* elementary step *Al(CH₃)₃ + *RhCl(CO)₂ → *Al(CH₃)₃Cl + *Rh(CO)₂ on the Rh(100) surface: rev-vdW-DF2 (remark: DFT didn't follow the whole path) Rh-Cl distance in the transition state (breaking bond) 2.59 Å, Al-Cl distance in the transition state (forming bond) 3.67 Å, magnitude of the transition state's imaginary frequency (rigid slab) 49 cm-1, net Bader charge on the adsorbate in the transition state 0.30 e, zero-point correction to the forward barrier 0.01 eV